First-principles data

compound & symmetry & system & method & remark & average DOS within approximately ±0.2 eV of the Fermi level [states/eV per atom] \\
\hline
monoclinic Ti$_{2}$NbV$_{2}$Fe & C2/m & biaxial ε$_{∥}$ = -3%, (100) plane & DFT-PBEsol & doubtful: the average over energy may be far from the value at the Fermi level itself, and can even change the other way & 0.849 \\
ScTiPd4Al2 & P4/mmm & - & DFT-HSE06 & - & 0.395 \\